With derived from HSE06, and from the Bethe-Salpeter equation (on r²SCAN's bands, from G0W0's gap), with any spin-orbit correction, we obtain for Ba4YBi2TaO12 in P2/m, #10 a lowest bright exciton energy (incl. any SOC shift) of 1.94 eV.

Calculations on Ca7Ge4Cl28 in P-1, #2 (gap: G0W0) with derived from HSE06, and from the Bethe-Salpeter equation (on r²SCAN's bands, from G0W0's gap), with any spin-orbit correction yield a lowest bright exciton energy (incl. any SOC shift) of 5.00 eV.